First-principles data

crystal  system  theory  ΔEf [eV]
2H-NbTe₂  neutral vacant niobium site (Va(Nb)), 24-atom cell, Te-rich  r²SCAN+D3(BJ)  1.2